First-principles data

| formula | space group | case | method | remark | result |
|---|---|---|---|---|---|
| CaGa6 | P4/mmm | - | optPBE-vdW | - | near-Fermi-level density of states (DOS, window half-width ≈ 0.2 eV) 0.334 states/eV per atom |
| CaPtN | P4/mmm, No. 123 | - | WC | - | near-Fermi-level density of states (DOS, window half-width ≈ 0.2 eV) 0.340 states/eV per atom; avg. Fermi velocity vF 7.505 10⁵ m/s |
| Ag4Cd | Immm, No. 71 | on the lattice of Ag4Zn | HSE06 | - | near-Fermi-level density of states (DOS, window half-width ≈ 0.2 eV) 0.218 states/eV per atom |
| RuRhCdSn | F-43m, No. 216 | - | PBEsol | - | near-Fermi-level density of states (DOS, window half-width ≈ 0.2 eV) 0.351 states/eV per atom; avg. Fermi velocity vF 6.570 10⁵ m/s; isotropic shear modulus μ (Hill approximation) 80.94 GPa; E_Hill 212.1 GPa; stiffness matrix element C11 268.3 GPa; stiffness matrix element C12 145.6 GPa |
| AgPdSn | R-3m, No. 166 | - | PBEsol | - | near-Fermi-level density of states (DOS, window half-width ≈ 0.2 eV) 0.384 states/eV per atom; Drude plasma energy ħω_p averaged over directions 5.995 eV; ab-plane unscreened plasma frequency 6.624 eV; c-axis Drude plasma frequency 4.481 eV; mean ρ0 × λ over crystal directions 11.75 10⁻¹⁶ Ω m²; product of resistivity and electron mean free path in the ab plane 10.03 10⁻¹⁶ Ω m² |
| Ge3S4Te2 | P3m1, No. 156 | on the lattice of Sn3S4Te2 | rVV10 | - | near-Fermi-level density of states (DOS, window half-width ≈ 0.2 eV) 0.826 states/eV per atom |
| La2CuZn | Pmm2, No. 25 | - | r2SCAN | - | near-Fermi-level density of states (DOS, window half-width ≈ 0.2 eV) 0.713 states/eV per atom; avg. Fermi velocity vF 3.775 10⁵ m/s; Drude plasma energy ħω_p averaged over directions 3.751 eV; mean ρ0 × λ over crystal directions 17.38 10⁻¹⁶ Ω m² |
| Ba2SrCd2 | P-3m1 | - | LDA (VWN) | - | near-Fermi-level density of states (DOS, window half-width ≈ 0.2 eV) 1.229 states/eV per atom |
| YAg2Zn2 | I4/mmm, No. 139 | +2.4% biaxial strain in the (110) plane | HSEsol | - | near-Fermi-level density of states (DOS, window half-width ≈ 0.2 eV) 0.445 states/eV per atom; energy relative to the unstrained structure 10.11 meV per atom; average of the two in-plane principal stresses (tension taken as positive) 3.314 GPa |
| Ru2CoAl3 | P4/mmm, No. 123 | - | r2SCAN | - | near-Fermi-level density of states (DOS, window half-width ≈ 0.2 eV) 0.616 states/eV per atom |
| NiAu2CuSn2 | Immm | - | r2SCAN+SOC | - | near-Fermi-level density of states (DOS, window half-width ≈ 0.2 eV) 0.411 states/eV per atom |
| Sr2ScAlO6 | Fm-3m | - | HISS | - | near-Fermi-level density of states (DOS, window half-width ≈ 0.2 eV) 0.485 states/eV per atom |
| Cu4SSeTe2 | P3m1 | +1% biaxial strain in the (10-10) plane | HISS+SOC | - | near-Fermi-level density of states (DOS, window half-width ≈ 0.2 eV) 0.562 states/eV per atom |
| CaAg2As2 | I4/mmm, No. 139 | - | PBEsol | - | near-Fermi-level density of states (DOS, window half-width ≈ 0.2 eV) 0.362 states/eV per atom; Drude plasma energy ħω_p averaged over directions 4.338 eV; ab-plane unscreened plasma frequency 3.818 eV; c-axis Drude plasma frequency 5.224 eV; mean ρ0 × λ over crystal directions 17.10 10⁻¹⁶ Ω m²; product of resistivity and electron mean free path in the ab plane 21.77 10⁻¹⁶ Ω m² |
| CaZn3Al | I4mm, No. 107 | - | PBEsol | - | near-Fermi-level density of states (DOS, window half-width ≈ 0.2 eV) 0.418 states/eV per atom; Drude plasma energy ħω_p averaged over directions 6.805 eV; ab-plane unscreened plasma frequency 6.566 eV; c-axis Drude plasma frequency 7.258 eV; mean ρ0 × λ over crystal directions 9.782 10⁻¹⁶ Ω m²; product of resistivity and electron mean free path in the ab plane 9.910 10⁻¹⁶ Ω m² |
| Ta3N2 | R-3c, No. 167 | - | HISS+SOC | - | near-Fermi-level density of states (DOS, window half-width ≈ 0.2 eV) 0.323 states/eV per atom |
| TaNb2Mo3 | P4/mmm | on the lattice of TaW2Mo3 | r2SCAN | - | near-Fermi-level density of states (DOS, window half-width ≈ 0.2 eV) 0.553 states/eV per atom; Drude plasma energy ħω_p averaged over directions 8.242 eV; ab-plane unscreened plasma frequency 8.483 eV; c-axis Drude plasma frequency 7.737 eV; mean ρ0 × λ over crystal directions 6.553 10⁻¹⁶ Ω m²; product of resistivity and electron mean free path in the ab plane 6.264 10⁻¹⁶ Ω m² |
| Y3GaN | Pm-3m, No. 221 | +1.6% uniaxial strain along [001] | HSE06 | - | near-Fermi-level density of states (DOS, window half-width ≈ 0.2 eV) 0.338 states/eV per atom; energy relative to the unstrained structure 2.996 meV per atom; uniaxial stress (tension positive) 2.788 GPa |
| Nb3Ir | Pm-3n | +1% biaxial strain in the (001) plane, other dimensions held | HSE06 | - | near-Fermi-level density of states (DOS, window half-width ≈ 0.2 eV) 0.389 states/eV per atom; energy relative to the unstrained structure 6.164 meV per atom; average of the two in-plane principal stresses (tension taken as positive) 5.752 GPa |
| Zn2Sn2Bi3As | C2 | - | HSEsol+SOC | - | near-Fermi-level density of states (DOS, window half-width ≈ 0.2 eV) 0.044 states/eV per atom |
| trigonal indium sulphide | - | on the lattice of Y2S3 | LDA | doubtful | near-Fermi-level density of states (DOS, window half-width ≈ 0.2 eV) 0.394 states/eV per atom |
| MgRh2Ga | Fm-3m, No. 225 | on the lattice of MgRh2Si | LDA | - | near-Fermi-level density of states (DOS, window half-width ≈ 0.2 eV) 0.268 states/eV per atom; avg. Fermi velocity vF 8.238 10⁵ m/s |
| HfPtPd2 | P4/mmm, No. 123 | - | BEEF-vdW | - | near-Fermi-level density of states (DOS, window half-width ≈ 0.2 eV) 0.335 states/eV per atom; avg. Fermi velocity vF 2.530 10⁵ m/s |
| Au6Pd | P4/mmm, No. 123 | - | HISS+SOC | - | near-Fermi-level density of states (DOS, window half-width ≈ 0.2 eV) 0.232 states/eV per atom |